Computed values

We ran RPBE//r2SCAN+rVV10 on Rh(100) + 13.9 F/nm² (adsorbed on the bare surface) (1.15 nm² slab cell) (remark: r2SCAN+rVV10 missed its lab check on level shifts) and found that its Φ is 7.12 eV and its ΔWF vs. unmodified surface is 2.20 eV.
We ran r2SCAN ΔSCF on r2SCAN+rVV10 geometries on a surface Hf atom (bonded to 6 O, and to N of the adsorbate; 1.3 Å below the adsorbate-free surface's top heavy atom) beside intact adsorbed NMe3 on pristine (-111) facet of m-HfO2 (surface concentration Γ = 0.76 nm⁻²) (remark: its lab check passed, but had no case like this; less sure for a transition metal in a compound) and found that its Hf 4f7/2 BE shift from the substrate signal is 0.06 eV, its initial-state component of the Hf 4f7/2 binding energy shift with respect to the substrate line is 0.02 eV and its final-state contribution to the Hf 4f7/2 core-level shift relative to the substrate peak is 0.04 eV.
We ran PBE0-D3(BJ)//ωB97X-D3(BJ) on the gas-phase ligand exchange Rh(acac)(cod) + SiH2I2 → Rh(cod)I + SiH2IOC(CH3)(CHC(CH3)(O)) (acac: acetylacetonate, cod: 1,5-cyclooctadiene) (remark: not checked against measurements) and found that its enthalpy barrier at 298 K with respect to the free reactants on the singlet potential energy surface is 38.9 kJ/mol.
When a surface O atom (bonded to 2 Zr, and to Hf of the adsorbate; 0.1 Å above the adsorbate-free surface's top heavy atom) beside intact adsorbed HfI4 on pristine (-111) facet of m-ZrO2 (surface concentration Γ = 0.75 nm⁻²) is calculated with HSE06 ΔSCF on r2SCAN+rVV10 geometries (remark: its lab check passed, but had no case like this), the EB(O 1s) (adsorbate-free surface E_vac = 0, calibrated to one experimental line) is 535.29 eV and the O 1s BE shift from the substrate signal is 0.11 eV.
When the band of the Hf-N stretch of N bonded to two C and Hf (mixed with the rock of CH3 bonded to N; symmetric N-C stretch of CH3 bonded to N; one mode per cell) at the reacting site after the step O-H* + HfCp(NMe2)3 → O-Hf(NMe2)3* + CpH on α-cristobalite SiO2(101) with 4.9 single silanols per nm² (1.6 nm² cell) is calculated with rev-vdW-DF2 (remark: the product may have lower forms), the bond length averaged over the stretching bonds is 2.030 Å.
When the aqueous-phase oxidation of AlCl2(H2O)-AsH2 (a model cluster for AlAs) with H2O2 at the Al-As bond (multistep oxidation in 1 M etchant with 3 extra explicit solvent waters) is calculated with ωB97M-V/C-PCM//B3LYP-D4 (remark: this method missed its lab check; includes the metal's uptake of water; the metal may hold too few waters), the Gibbs free energy of the reactant complex relative to the separated reactants at 25 °C is -2.3 kJ/mol, the relative Gibbs free energy of transition state 1 (H transfer, 25 °C, separated reactants = 0) is 48.1 kJ/mol, the relative Gibbs free energy of INT1 vs. separated reactants (bond intact, no new non-water group on the metal, 25 °C) is -67.6 kJ/mol, the Gibbs energy at 25 °C of the second transition state, where the aluminum–oxygen bond forms, referenced to infinitely separated reactants is -13.5 kJ/mol, the G_rel of intermediate 2 after coordination of a new non-water ligand to the metal and before bond cleavage (25 °C, reference: separated reactants) is -51.6 kJ/mol and the Gibbs free energy of TS3 (2 H transfers) relative to the separated reactants at 25 °C is -22.7 kJ/mol.
When H diffusion along the coincidence interface of Mo(110) with Ti(0001) (15:14 surface unit cells, twist angle 0.4°, in-plane strain in Ti of 1.4% and -0.6%) is calculated with DFT-PBEsol (remark: the same calculation in r2SCAN missed its lab check; an idealized interface; the defect probably lies lower away from the interface; a lower structure of the clean boundary exists), the Arrhenius activation energy for diffusion along [-111], including any point-defect formation term is 0.46 eV, the Arrhenius activation energy for diffusion along [1-12], including any point-defect formation term is 0.28 eV, the minimum activation energy over directions, referenced to bulk diffusion is 0.12 eV and the ΔQ + E_seg for the direction of lowest activation energy, with ΔQ = Qgb − Q_bulk is -0.98 eV.
When the ligand redistribution WH(O)F3(g) + AlH3(g) → WH2(O)F2(g) + AlH2F(g) is calculated with PBE0-D3(BJ)//ωB97X-D3(BJ) (remark: not checked against measurements), the ΔHr(T = 298 K) is -69.2 kJ/mol.
We ran r2SCAN+rVV10 on r2SCAN geometries on an extra W atom in organosilicate low-k glass (SiCOH) with one methyl group bonded to each Si (charge state 0, ground-state site in each structural model, averaged over models) (remark: not checked against measurements; the glass is a bond-switching model) and found that its solution energy referenced to bulk W is 4.90 eV and its dissolution energy with respect to a free W atom is -3.46 eV.
When a free-standing (111) film of 6 cation layers cut from polar orthorhombic (Pca21) ZrO2 (polar axis c, 1×2 cell, with 2 × (OH⁻ added on the positive face and H⁺ added on the negative face), doped with 1 Si for Zr per 92 Å² cell, dopants in the outermost cation layer at the polarization's negative face) is calculated with PBEsol on r2SCAN+rVV10 geometries (remark: the same calculation in r2SCAN+rVV10 missed its lab check), the dopant segregation energy referenced to the film's central layers (negative when segregation is favoured) is -1.208 eV per Si.
When lanthanum diffusing by the vacancy mechanism in HfC (hafnium(IV) carbide) in Fm-3m (substitutional on the Hf site, paired with V_Hf) is calculated with DFT-r2SCAN (remark: not checked against measurements; an upper bound; a lower path may be missing; activation energies built on it missed their lab check), the 3D migration barrier is 4.83 eV and the highest saddle-point energy for solute jumps, relative to the most stable solute–vacancy pair is 4.56 eV.
When the adsorbed product of the step Hf(NMe2)4 → Hf(NMe2)3* + NMe2* on W(110)-(2×1) with 0.5 ML of O in threefold hollow sites (surface concentration Γ = 0.88 nm⁻²) is calculated with r2SCAN on r2SCAN+rVV10 geometries (remark: the product may have lower forms), the work function Φ of the adsorbate/substrate system is 3.63 eV.
We ran ωB97X-D3(BJ) on the gas-phase silylation TS for WO2Cl2 + Si2Cl6 → WO2(SiCl3)Cl + SiCl4 (on the singlet surface) and found that its imaginary-mode wavenumber (magnitude) is 106 1/cm, its r(W–Si) for the extra bond linking the two reactants is 3.02 Å, its Mayer bond order of the additional W–Si bond between the two reactants is 0.20, its r(W–Cl) for the extra bond linking the two reactants is 2.78 Å, its Mayer bond order of the additional W–Cl bond between the two reactants is 0.24 and its Hirshfeld fragment charge (first reactant) is -0.13 e.
We ran DFT-r2SCAN on an O atom (bonded to 2 In and 1 Ga; 3.18 Å from the defect) at an O vacancy holding one H (charge +1; as H on metal; the missing O was bonded to 4 In; nearest metals In at 2.0 Å, In at 2.2 Å, In at 2.2 Å, In at 2.3 Å and Ga at 3.3 Å) in amorphous indium gallium zinc oxide with an atomic ratio of In:Ga:Zn = 3:2:1 (remark: such values missed their lab check; a learned potential made the glass) and found that its ¹⁷O QCC (C_Q) is 4.85 MHz and its EFG asymmetry parameter η is 0.41.
We ran r2SCAN+rVV10//rev-vdW-DF2 on the reaction Si3H8* → SiH3SiH2* + SiH3* on Ni/Si-terminated NiSi(111) precovered with 8.6 CO per nm² (1.16 nm² cell) (remark: the same calculation in rev-vdW-DF2 missed its lab check on clean surfaces' barriers; the barrier may be too high, as the path starts above the reactants' lowest state; the surface itself rearranges; the layer rearranges into a higher form than its reference, and a lower one may exist) and found that its saddle-point energy with respect to the gaseous reactant is 3.12 eV and its TS energy shift, covered minus clean surface, gas-referenced is 3.37 eV.
When the Be_Ta defect in ferroelectric lithium metatantalate in R3c is calculated with DFT-r2SCAN (remark: this charge state isn't settled), the distance between Be and its nearest neighbor O in the 0 charge state is 1.59 Å, the off-center displacement of Be (charge state 0) is 0.82 Å, the distance between Be and its nearest neighbor O in the -3 charge state is 1.58 Å and the off-center displacement of Be (charge state -3) is 0.84 Å.
When the etch step (*Si)SiCl3 + Cl(g) → *Si• + SiCl4(g) (Cl• breaking the last Si-Si back bond; once the site has reacted with 2 HCl) on silicon (100)-(2×1) with a single hydrogen on each dimer atom (1.18 nm² slab cell) is calculated with rev-vdW-DF2//r2SCAN+rVV10 (remark: not checked against measurements; without the halogen atom's spin-orbit coupling), the adsorption energy before reaction (negative if bound) is -0.44 eV.
We ran r2SCAN ΔSCF on r2SCAN+rVV10 geometries on a Cl atom (bonded to Ta, and to Al of the surface; one of 4 alike) of intact adsorbed TaCl5 on clean AlN(10-10) slab (surface concentration Γ = 1.08 nm⁻²) (remark: its lab check passed, but had no case like this; partly dissociated, with a bond stretched by over 18%; at best metastable, as a reacted form is lower) and found that its EB(Cl 2p3/2) (adsorbate-free surface E_vac = 0, calibrated to one experimental line) is 204.19 eV.
When the reaction Co(tmeda)Cl2* + Si(CH3)3* → Co(tmeda)Cl* + SiCl(CH3)3* on Co(0001) (tmeda: tetramethylethylenediamine) is calculated with harmonic transition-state theory on RPBE//rev-vdW-DF2 (remark: a bond is so stretched that an adsorbate may be little more than its pieces; the barrier may be far too high, as the path may not begin at the reactant's lowest pose; the path may not begin at the reactant's pose; only an estimate, as no saddle converged), the 200 °C forward rate constant per site at unit coverages, log10(k/s⁻¹) is -6.2, the 300 °C forward rate constant per site at unit coverages, log10(k/s⁻¹) is -2.7 and the 400 °C forward rate constant per site at unit coverages, log10(k/s⁻¹) is -0.4.
When an O atom (bonded to 4 Zn at 1.95 to 2.08 Å) (the higher in coupling of 2 such) in gallium zinc oxide (amorphous, 1 Ga per 5 Zn) (quenched structure 4, no defects) is calculated with r2SCAN with semicore states (remark: such values missed their lab check; a learned potential made the glass), the ¹⁷O QCC (C_Q) is 2.21 MHz.
We ran rev-vdW-DF2 on Ir substituting for one Al atom in the top layer of Al/Ru-terminated RuAl(110) and found that its Ir height above the topmost atoms of the clean surface is 0.01 Å, its off-centre displacement of the iridium atom is 0.01 Å, its shortest Ir–Ru distance is 2.58 Å, its shortest Ir–Al distance is 2.94 Å, its q_Bader(Ir) is -0.53 e and its maximum atomic displacement d_max in the host is 0.11 Å.
When zinc blende AlN with In on 12.5% of the cation sites and La on 12.5% of the cation sites (stress-free, one quasi-random Al36In6La6N48 cell) is calculated with HSE06 on r2SCAN+rVV10 geometries (remark: not checked against measurements), the E − Ewz is 53.1 meV per formula unit.
When the band of the symmetric Mo-Si stretch of SiH bonded to three Mo (one mode per cell) at the reacting site after the step SiH3(NiPr2) → SiH3* + NiPr2* on bare Mo(110) (1.1 nm² cell) is calculated with r2SCAN+rVV10 (remark: the product may have lower forms), the bond length averaged over the stretching bonds is 2.530 Å and the longitudinal Cartesian force constant between the bonded atoms is 5.4 eV/Å².
We ran r2SCAN on HSE06 geometries on a vanadium substitutional on aluminum in α-aluminium oxide (charge +1, spin 1/2, about C1 symmetry, nucleus: Al with 6 O at 1.85 to 1.96 Å, 3.28 Å from the atom with the most spin) and found that its atomic spin population (Voronoi partitioning) is 0.003 electrons.
We ran DD-PBE0 on HSE06 geometries on the (V_Ga–Te_As) defect complex in ZB gallium monoarsenide (charge -1, spin 1/2, about Cs symmetry, nucleus: As with 3 Ga at 2.42 to 2.45 Å, 3.68 Å from the atom with the most spin, mean of 2 alike) (remark: sensitive to the k-mesh) and found that its CQ(⁷⁵As) is -52.6 MHz and its atomic spin population (Voronoi partitioning) is 0.051 electrons.
When SiF4 + HN(CH3)2 → SiF3N(CH3)2 + HF (gas-phase protonolysis) is calculated with ωB97X-D3(BJ), the activation entropy at 298 K and 1 bar relative to the separated reactants on the singlet surface is -159.7 J/(mol K) and the ZPE contribution to ΔH‡ relative to the separated reactants on the singlet surface is -5.0 kJ/mol.
When the reaction P-O + CH3OH → P-OCH3 + H-O of one molecule with one P-O bond in Si28B6P4O75 glass (a borophosphosilicate with Si, B and P in the atomic proportions 14:3:2) (in the product state for a representative 1.57 Å P–O bond, attacked P coordinated by 4 O, leaving O by 1 P and 1 Si at 163° to the bond) is calculated with r2SCAN+rVV10 (remark: the glass is a bond-switching model), the Bader charge on the attacked P atom is 3.75 e, the partial charge (Bader) on the leaving O is -1.47 e, the Bader charge q of the O from the incoming molecule is -1.35 e and the Bader charge on the transferred H atom is 0.66 e.
When dissolved Cr in Mo3Al in Pm-3n (rich limits set by the pure elements or spontaneous vacancies, ignoring other compounds) is calculated with PBEsol on r2SCAN geometries (remark: the same calculation in r2SCAN missed its lab check; this route is in doubt), the Q (V_Mo mechanism, equilibrium, Mo-rich, from the most stable site) is 6.46 eV and the activation energy for Mo-vacancy-mediated diffusion at equilibrium under Al-rich conditions, referenced to the most stable site is 6.14 eV.
When gaseous CoHBr(CO)2(NO) is calculated with ωB97M-V//ωB97X-D3(BJ) (remark: spin-contaminated), the 2S + 1 of the lowest-energy spin state is 1.
We ran r2SCAN+rVV10 on an unsupported (001) nanosheet comprising 6 cationic layers of orthorhombic Pca21-Hf0.5Zr0.5O2 (c as polar axis, alternating Hf and Zr planes, 1×2 cell, positive face terminated by 2 OH⁻ and negative face by 2 H⁺, 2 Dy for Hf with 1 O vacancy per cell of 53 Å², dopants in the outermost cation layer on the positive side) (remark: not checked against measurements; includes a lasting rearrangement of the host) and found that its ⟨ECoN⟩ of Dy is 5.6, its average Dy bond length is 2.279 Å, its avg. Dy partial charge (Bader) is 2.13 e, its Dy–Dy nearest-neighbour separation is 3.50 Å, its shortest Dy–V_O distance is 1.95 Å and its average bond vector change in regions remote from the dopants is 0.01 Å.
We ran PBEsol on r2SCAN geometries on the Be_W defect in WN (tungsten mononitride) in Pm-3m (remark: not checked against measurements) and found that its Be impurity formation energy, referenced to bulk Be and bulk W is 2.11 eV.
When gaseous HfMe(NMe2) (name: (dimethylamido)(methyl)hafnium) is calculated with G0W0@ωB97X-D3(BJ)//ωB97X-D3(BJ) (remark: not checked against measurements; the spin-orbit correction may lower a closed shell slightly too much), the vertical ionization energy from occupied level 7 (counted from the HOMO, degenerate levels as one) is 14.1 eV, the vertical ionization energy from occupied level 8 (counted from the HOMO, degenerate levels as one) is 15.3 eV, the vertical ionization energy from occupied level 9 (counted from the HOMO, degenerate levels as one) is 15.7 eV, the vertical ionization energy from occupied level 10 (counted from the HOMO, degenerate levels as one) is 16.0 eV, the vertical ionization energy from occupied level 11 (counted from the HOMO, degenerate levels as one) is 20.1 eV and the vertical ionization energy from occupied level 12 (counted from the HOMO, degenerate levels as one) is 21.3 eV.